Within scalar-relativistic LDA, an isolated pair of neutral O and Re atoms (lowest electronic state found, head-on collision, by centre-of-mass energy) (remark: not checked against measurements; lacks spin-orbit coupling, which matters here) is found to have a distance of closest approach (at 1 eV) of 1.269 Å, a distance of closest approach (at 3 eV) of 1.242 Å, a distance of closest approach (at 10 eV) of 1.169 Å, a distance of closest approach (at 30 eV) of 1.047 Å and a distance of closest approach (at 100 eV) of 0.859 Å.
Within LDA, a 5-layer stack of WS2 in AbA BcB CaC BcB AbA stacking (bottom-up stacking notation, uppercase anions) (remark: not checked against measurements; the LDA lacks long-range dispersion) is found to have an interlayer binding energy (per interface) of 12.10 meV/Å².
the third transition state in the aqueous cleavage of the Si-Si bond of Si(OH)3-SiH2OH (a cluster model of silicon) by HF2⁻ (3 further explicit waters, etchant at 1 mol/L, associative path; at this point: 2 H transfers) was studied in B3LYP-D4/C-PCM, where its Si-Si distance (bond to the leaving group) equals 3.977 Å and its magnitude of the imaginary frequency equals 1048 cm-1.
Within optB88-vdW//rev-vdW-DF2, the surface reaction CH2NCH_ads → CH2NC_ads + H_ads on NiSi(111), Ni/Si termination (remark: not checked against measurements) is found to have a reaction energy (each species adsorbed separately) of 0.12 eV.